Computed values

* rutile-type CoF2: HSE03 net spin moment 0.00 μB per atom
* NiFeP2S6 (C2): rev-vdW-DF2 net spin moment 0.20 μB per atom
* ZrCoLa2O6 (P4/mmm): TPSS net spin moment 0.09 μB per atom
* VLi2Se2 (Fmm2), +2% biaxial strain in the (001) plane, other dimensions held: PBEsol net spin moment 0.60 μB per atom
* SnCr3O8 (C2/m): r2SCAN net spin moment 0.50 μB per atom
* CoNiZnSn (P4mm): rSCAN net spin moment 0.25 μB per atom
* MnNaAs (P4/nmm), +1.2% biaxial strain in the (110) plane: PBEsol net spin moment 0.00 μB per atom
* MnGeO3 (R3c), at 2.5 GPa: PBEsol+U (remark: not the ground state) net spin moment 1.00 μB per atom